First-principles data

MgAl2GeN4 (space group I-42m), -1.5% biaxial strain in the (100) plane / PBEsol / average volume per atom 10.9 Å3/atom
Mo4MgGeC2 (space group P-6m2, No. 187) / r²SCAN / average volume per atom 13.8 Å3/atom